{"compound": "(110)-oriented bcc Au surface", "system": "6.9 Å thin film", "method": "optB88-vdW", "density of states N(E) averaged over approximately E_F ± 0.2 eV [states/eV per atom]": 0.300}
{"compound": "(0001)-oriented Mn3Ir surface", "space_group": "#194", "system": "6.0 Å thin film", "method": "DFT-PBE", "remark": "doubtful", "density of states N(E) averaged over approximately E_F ± 0.2 eV [states/eV per atom]": 1.691}
{"compound": "(100)-oriented LuNi2B2C surface", "space_group": "#139", "system": "6.9 Å thin film", "method": "DFT-PBE", "density of states N(E) averaged over approximately E_F ± 0.2 eV [states/eV per atom]": 0.501}
{"compound": "(100)-oriented FeB-type HfSi surface", "space_group": "#62", "system": "6.8 Å thin film", "method": "DFT-PBE", "remark": "doubtful: the k-mesh, or the interpolation on it, may be too coarse", "density of states N(E) averaged over approximately E_F ± 0.2 eV [states/eV per atom]": 0.470}
{"compound": "(100)-oriented MgAlB4 surface", "space_group": "#71", "system": "6.1 Å thin film", "method": "DFT-PBEsol", "density of states N(E) averaged over approximately E_F ± 0.2 eV [states/eV per atom]": 0.292}
{"compound": "PdNiSi2", "space_group": "#11", "method": "DFT-PBEsol", "density of states N(E) averaged over approximately E_F ± 0.2 eV [states/eV per atom]": 0.323}
{"compound": "(010)-oriented Pt2SSe2Te surface", "space_group": "#8", "system": "5.7 Å thin film", "method": "DFT-PBE", "density of states N(E) averaged over approximately E_F ± 0.2 eV [states/eV per atom]": 0.361}
{"compound": "CrCS", "space_group": "Pmn21", "method": "WC", "remark": "doubtful: the cell's symmetry or starting geometry may have kept it from a lower structure", "density of states N(E) averaged over approximately E_F ± 0.2 eV [states/eV per atom]": 0.638}
{"compound": "TaSSe", "space_group": "#11", "method": "PBE+D3(BJ)", "density of states N(E) averaged over approximately E_F ± 0.2 eV [states/eV per atom]": 0.471}
{"compound": "B1 HfN", "method": "DFT-PBE", "density of states N(E) averaged over approximately E_F ± 0.2 eV [states/eV per atom]": 0.300, "mean Fermi speed [10⁵ m/s]": 10.89}
{"compound": "NiCu", "system": "film with its surfaces parallel to the (11-20) planes, roughly 7 Å in thickness, corresponding to a {110} face of the cubic parent", "method": "DFT (LDA)", "density of states N(E) averaged over approximately E_F ± 0.2 eV [states/eV per atom]": 1.094, "DOS spin polarization near E_F [%]": -58.88, "max. atomic spin moment m_s [μ_B]": 0.519}
{"compound": "ZrSe3", "space_group": "#11", "method": "rev-vdW-DF2", "density of states N(E) averaged over approximately E_F ± 0.2 eV [states/eV per atom]": 0.109}
{"compound": "(10-10)-oriented hcp Hf surface", "space_group": "#194", "system": "13.7 Å thin film", "method": "revPBE", "density of states N(E) averaged over approximately E_F ± 0.2 eV [states/eV per atom]": 1.163}
{"compound": "(11-20)-oriented MgZr surface", "space_group": "#166", "system": "7.6 Å thin film", "method": "DFT (LDA)", "density of states N(E) averaged over approximately E_F ± 0.2 eV [states/eV per atom]": 1.139}
{"compound": "(001)-oriented oP10-FeB4 surface", "system": "9.0 Å thin film", "method": "DFT-PBE", "remark": "doubtful", "density of states N(E) averaged over approximately E_F ± 0.2 eV [states/eV per atom]": 0.391}
{"compound": "SnGe", "space_group": "#51", "method": "PBE+D3(BJ)", "remark": "doubtful", "density of states N(E) averaged over approximately E_F ± 0.2 eV [states/eV per atom]": 0.098}